[PBEsol] Si: the Si(001) surface with 1 Ge and 2 Si added, structure 0740a4: energy from the start = -0.55 eV
[PBEsol] HfO2: the (−111) surface of monoclinic HfO2 with 3 O and 2 H added, structure 928abb: energy from the start = -1.55 eV